{"compound": "LaAu4AgGa2", "space_group": "R-3m", "system": "(11-20) surface, 4.4 Å film", "method": "r²SCAN+D4", "surface energy [J/m²]": 1.0}
{"compound": "La5 P1 Se4(100) surface", "space_group": "I4/mmm", "system": "film thickness 8.5 Å", "method": "optB88-vdW", "remark": "doubtful: it includes the strain energy of another functional's geometry", "surface energy [J/m²]": 1.1}
{"compound": "MnFeNiGa", "space_group": "F-43m", "system": "(110) surface, 6.0 Å film", "method": "HISS", "remark": "doubtful: it includes the strain energy of another functional's geometry", "surface energy [J/m²]": 0.7}
{"compound": "Rh3Cu", "space_group": "I4/mmm", "system": "(100) surface, 5.6 Å film", "method": "HSE06", "remark": "doubtful: it includes the strain energy of another functional's geometry", "surface energy [J/m²]": 2.2}
{"compound": "Co5 Te6(10-11) surface", "space_group": "R-3", "system": "film thickness 10.8 Å", "method": "HSE06", "remark": "doubtful: it includes the strain energy of another functional's geometry", "surface energy [J/m²]": 0.7}
{"compound": "La1 Y4(10-11) surface", "space_group": "R-3m", "system": "film thickness 9.2 Å", "method": "PBEsol", "surface energy [J/m²]": 1.1}
{"compound": "Ga1 Ge1 Mn2(100) surface", "space_group": "I4mm", "system": "film thickness 5.4 Å", "method": "r2SCAN", "remark": "doubtful: it includes the strain energy of another functional's geometry", "surface energy [J/m²]": 1.6}
{"compound": "Ba3 Ge4(100) surface", "space_group": "Immm", "system": "film thickness 6.4 Å", "method": "HSE06", "remark": "doubtful: it includes the strain energy of another functional's geometry", "surface energy [J/m²]": 0.5}
{"compound": "Sc5SiTe4", "space_group": "I4/m", "system": "(100) surface, 18.2 Å film", "method": "HSE12s", "remark": "doubtful: it includes the strain energy of another functional's geometry", "surface energy [J/m²]": 0.8}
{"compound": "Pd4 Pt1 Ta2(100) surface", "space_group": "C2/m", "system": "film thickness 4.4 Å", "method": "PBEsol", "surface energy [J/m²]": 2.4}
{"compound": "O4 Si1 Sr2(001) surface", "space_group": "Fddd", "system": "film thickness 9.7 Å", "method": "PBEsol", "surface energy [J/m²]": 0.7}
{"compound": "In2 Sc1 Zn1(001) surface", "space_group": "Cmcm", "system": "film thickness 7.4 Å", "method": "r²SCAN+rVV10", "surface energy [J/m²]": 1.0}
{"compound": "Sc2 Te3(001) surface", "space_group": "Fddd", "system": "film thickness 18.2 Å", "method": "r²SCAN+rVV10+SOC", "remark": "doubtful: it includes the strain energy of another functional's geometry", "surface energy [J/m²]": 0.5}
{"compound": "Au2 Ga1 La1 Si1(100) surface", "space_group": "P4/nmm", "system": "film thickness 4.3 Å", "method": "BLYP", "remark": "doubtful: it includes the strain energy of another functional's geometry", "surface energy [J/m²]": 0.8}
{"compound": "In5 Ti2(100) surface", "space_group": "P4/mbm", "system": "film thickness 14.9 Å", "method": "LDA", "remark": "doubtful: it includes the strain energy of another functional's geometry", "surface energy [J/m²]": 1.4}
{"compound": "CaCl2-type PtO2(100) surface", "system": "film thickness 11.2 Å", "method": "r²SCAN+D3(BJ)", "surface energy [J/m²]": 2.2}
{"compound": "Co1 Pt2 W1(100) surface", "space_group": "I4/mmm", "system": "film thickness 3.8 Å", "method": "PBEsol", "surface energy [J/m²]": 2.7}
{"compound": "Sr7Ca3", "space_group": "P-1", "system": "(100) surface, 11.1 Å film", "method": "r²SCAN+D3(BJ)", "surface energy [J/m²]": 0.5}
{"compound": "ilmenite ZnSnO3(0001) surface", "system": "film thickness 18.7 Å", "method": "MACE-MPA-0 (machine-learned potential)", "surface energy [J/m²]": 0.5}
{"compound": "Fe3 La2(10-10) surface", "space_group": "P-3m1", "system": "film thickness 7.0 Å", "method": "r2SCAN", "remark": "doubtful: it includes the strain energy of another functional's geometry", "surface energy [J/m²]": 1.4}
{"compound": "Au4 Mg3 Zn1(110) surface", "space_group": "P4/mmm", "system": "film thickness 9.2 Å", "method": "vdW-DF2", "remark": "doubtful: it includes the strain energy of another functional's geometry", "surface energy [J/m²]": 0.5}
{"compound": "Ca1 Ge2 Pt1 Si1(100) surface", "space_group": "I4mm", "system": "film thickness 13.1 Å", "method": "HSE06", "remark": "doubtful: it includes the strain energy of another functional's geometry", "surface energy [J/m²]": 0.8}
{"compound": "Bi1 C2 Ge1 Ti4(11-20) surface", "space_group": "P-6m2", "system": "film thickness 6.3 Å", "method": "r2SCAN", "surface energy [J/m²]": 1.8}
{"compound": "Ge1 Mn1 Sc1(001) surface", "space_group": "P4/nmm", "system": "film thickness 13.4 Å", "method": "PET-OMat-S (machine-learned potential)", "surface energy [J/m²]": 0.7}
{"compound": "Bi2S3", "space_group": "R-3c", "system": "(0001) surface, 6.2 Å film", "method": "HSE06", "surface energy [J/m²]": 0.3}
{"compound": "Ir1 Ti2 V2(101) surface", "space_group": "I4/mmm", "system": "film thickness 11.9 Å", "method": "BLYP", "remark": "doubtful: it includes the strain energy of another functional's geometry", "surface energy [J/m²]": 2.1}
{"compound": "Au1 Mo1 V2(110) surface", "space_group": "P4/mmm", "system": "film thickness 8.8 Å", "method": "HISS", "remark": "doubtful: it includes the strain energy of another functional's geometry", "surface energy [J/m²]": 2.1}
{"compound": "YInBi2", "space_group": "P4/mmm", "system": "(110) surface, 8.8 Å film", "method": "PBEsol", "surface energy [J/m²]": 0.6}
{"compound": "La1 Se2(100) surface", "space_group": "Immm", "system": "film thickness 6.4 Å", "method": "r2SCAN", "surface energy [J/m²]": 0.8}
{"compound": "Ge1 Nd1 Sc1(001) surface", "space_group": "I4/mmm", "system": "film thickness 7.9 Å", "method": "PBEsol", "surface energy [J/m²]": 0.7}
{"compound": "Cd1 Mg1 Te2(010) surface", "space_group": "C2/m", "system": "film thickness 10.5 Å", "method": "PBEsol", "surface energy [J/m²]": 0.5}
{"compound": "Br6 Cr1 Cs2 Li1(11-20) surface", "space_group": "P-3m1", "system": "film thickness 11.2 Å", "method": "SevenNet-0 (machine-learned potential)", "surface energy [J/m²]": 0.1}